DFT results

- Al1 C1 Ta2 in P6$_3$/mmc, #194, Cl$_\text{i}$, most stable position, Cl coordination: 2 Ta + 3 Al: r2SCAN meta-GGA d$_{min}$(Cl-Ta) 2.35 Å, d$_{min}$(Cl-Al) 2.36 Å, distance between the Cl atom and the closest Al site of the perfect lattice 1.78 Å